Simulation summary

Within r2SCAN+rVV10, a (10-11) slab of hexagonal Bi2Tl [P6/mmm, no. 191] (Bi-terminated, with Tl beneath) is found to have a work function of 3.92 eV.
Within r2SCAN with HSE06 band edges, La incorporated on the Sr sublattice in orthorhombic TaRhSr4O8 [Cmmm, no. 65] (site 4i at 0 0.35 0, in the growth that favours it most) is found to have a formation energy with Fermi level in mid gap of 0.67 eV.